Calculated properties

When CdRu$_{2}$P (space group Cmcm, No. 63) is calculated with PBEsol+DMFT, the largest lasting magnetic moment of any d shell in the paramagnetic regime is 0.160 μ_B, the max. d-shell μ$_{inst}$ is 1.446 μ_B and the m*/m$_{band}$ is 1.251.

We ran PBEsol+DMFT on ZnRuPt$_{3}$ (space group P2/m, No. 10) (m/n superlattice, m = 1, n = 1) and found that its largest lasting magnetic moment of any d shell in the paramagnetic regime is 0.280 μ_B, its max. d-shell μ$_{inst}$ is 1.549 μ_B and its m*/m$_{band}$ is 1.122.

When HfCoNiSi$_{3}$ (space group R3m, No. 160) is calculated with PBEsol+DMFT, the largest lasting magnetic moment of any d shell in the paramagnetic regime is 0.043 μ_B, the max. d-shell μ$_{inst}$ is 1.321 μ_B and the m*/m$_{band}$ is 1.068.

We ran PBEsol+DMFT on ordered Sc$_{2}$Zr$_{0.5}$Ti$_{0.5}$O (space group P$\bar{3}$m1, No. 164) (m/n superlattice, m = 2, n = 2) and found that its largest lasting magnetic moment of any d shell in the paramagnetic regime is 0.213 μ_B, its max. d-shell μ$_{inst}$ is 1.689 μ_B and its m*/m$_{band}$ is 1.065.

We ran PBEsol+DMFT on SrRhNiSb$_{2}$ (space group P4/nmm, No. 129) and found that its largest lasting magnetic moment of any d shell in the paramagnetic regime is 0.130 μ_B, its max. d-shell μ$_{inst}$ is 1.134 μ_B and its m*/m$_{band}$ is 1.173.

We ran PBEsol+DMFT on TaTi (space group P-6m2) (1 + 1 superlattice) and found that its largest lasting magnetic moment of any d shell in the paramagnetic regime is 0.189 μ_B, its max. d-shell μ$_{inst}$ is 1.638 μ_B and its m*/m$_{band}$ is 1.128.

When OsCoSn$_{4}$ (space group I422, No. 97) is calculated with PBEsol+DMFT, the largest lasting magnetic moment of any d shell in the paramagnetic regime is 0.292 μ_B, the max. d-shell μ$_{inst}$ is 1.403 μ_B and the m*/m$_{band}$ is 1.272.

When Mo2CoNi (space group I4/mmm) is calculated with PBEsol+DMFT, the largest lasting magnetic moment of any d shell in the paramagnetic regime is 0.444 μ_B, the max. d-shell μ$_{inst}$ is 1.753 μ_B and the m*/m$_{band}$ is 1.575.

When NbS$_{2}$ (space group P6$_{3}$mc, No. 186) is calculated with PBEsol+DMFT, the largest lasting magnetic moment of any d shell in the paramagnetic regime is 0.159 μ_B, the max. d-shell μ$_{inst}$ is 1.677 μ_B and the m*/m$_{band}$ is 1.120.

We ran PBEsol+DMFT on SrCaVO$_{3}$ (space group P2/c, No. 13) (m/n superlattice, m = 2, n = 2) (remark: not the ground state) and found that its largest lasting magnetic moment of any d shell in the paramagnetic regime is 2.925 μ_B and its max. d-shell μ$_{inst}$ is 3.002 μ_B.

When SrRhNiBiSb (space group P4/nmm, No. 129) (m/n superlattice, m = 1, n = 1) is calculated with PBEsol+DMFT, the largest lasting magnetic moment of any d shell in the paramagnetic regime is 0.123 μ_B, the max. d-shell μ$_{inst}$ is 1.132 μ_B and the m*/m$_{band}$ is 1.174.

When WCo4Cu (space group F-43m) is calculated with PBEsol+DMFT, the largest lasting magnetic moment of any d shell in the paramagnetic regime is 0.255 μ_B, the max. d-shell μ$_{inst}$ is 1.463 μ_B and the m*/m$_{band}$ is 1.480.

We ran PBEsol+DMFT on La2Ni2Au (space group Cmmm) and found that its largest lasting magnetic moment of any d shell in the paramagnetic regime is 0.085 μ_B, its max. d-shell μ$_{inst}$ is 1.000 μ_B and its m*/m$_{band}$ is 1.179.

We ran PBEsol+DMFT on Fe2Pd3Au (space group Cmmm) and found that its largest lasting magnetic moment of any d shell in the paramagnetic regime is 2.855 μ_B and its max. d-shell μ$_{inst}$ is 2.981 μ_B.

When ordered Mo$_{1.5}$W$_{1.5}$Si (space group R32, No. 155) (m/n superlattice, m = 1, n = 1) is calculated with PBEsol+DMFT, the largest lasting magnetic moment of any d shell in the paramagnetic regime is 0.085 μ_B, the max. d-shell μ$_{inst}$ is 1.720 μ_B and the m*/m$_{band}$ is 1.046.

When Nb2W2C3 (space group C2/m) is calculated with PBEsol+DMFT, the largest lasting magnetic moment of any d shell in the paramagnetic regime is 0.046 μ_B, the max. d-shell μ$_{inst}$ is 1.661 μ_B and the m*/m$_{band}$ is 1.029.

We ran PBEsol+DMFT on YNi$_{2}$B$_{2}$C (space group I4/mmm, No. 139) and found that its largest lasting magnetic moment of any d shell in the paramagnetic regime is 0.064 μ_B, its max. d-shell μ$_{inst}$ is 1.044 μ_B and its m*/m$_{band}$ is 1.163.

When MoMnFeGa (space group F-43m) is calculated with PBEsol+DMFT, the largest lasting magnetic moment of any d shell in the paramagnetic regime is 0.162 μ_B, the max. d-shell μ$_{inst}$ is 1.912 μ_B and the m*/m$_{band}$ is 1.320.

We ran PBEsol+DMFT on epsilon carbide (Fe$_{3}$C) and found that its largest lasting magnetic moment of any d shell in the paramagnetic regime is 1.101 μ_B, its max. d-shell μ$_{inst}$ is 2.050 μ_B and its m*/m$_{band}$ is 2.581.

When NbTaAl (space group P6$_{3}$/mmc, No. 194) is calculated with PBEsol+DMFT, the largest lasting magnetic moment of any d shell in the paramagnetic regime is 0.109 μ_B, the max. d-shell μ$_{inst}$ is 1.749 μ_B and the m*/m$_{band}$ is 1.053.

When ordered Ti$_{2}$Al$_{0.5}$Ga$_{0.5}$O (space group P$\bar{3}$m1, No. 164) (m/n superlattice, m = 2, n = 2) is calculated with PBEsol+DMFT, the largest lasting magnetic moment of any d shell in the paramagnetic regime is 0.196 μ_B, the max. d-shell μ$_{inst}$ is 1.605 μ_B and the m*/m$_{band}$ is 1.264.

When Rb$_{2}$MnCl$_{4}$ (space group I4/mmm, No. 139) is calculated with PBEsol+DMFT (remark: not the ground state), the largest lasting magnetic moment of any d shell in the paramagnetic regime is 4.843 μ_B and the max. d-shell μ$_{inst}$ is 4.859 μ_B.

When TiTaMo$_{4}$ (space group F$\bar{4}$3m, No. 216) is calculated with PBEsol+DMFT, the largest lasting magnetic moment of any d shell in the paramagnetic regime is 0.113 μ_B, the max. d-shell μ$_{inst}$ is 1.754 μ_B and the m*/m$_{band}$ is 1.105.

We ran PBEsol+DMFT on CrFePt₆ (space group P4/mmm, No. 123) (m/n superlattice, m = 1, n = 1) and found that its largest lasting magnetic moment of any d shell in the paramagnetic regime is 3.401 μ_B and its max. d-shell μ$_{inst}$ is 3.674 μ_B.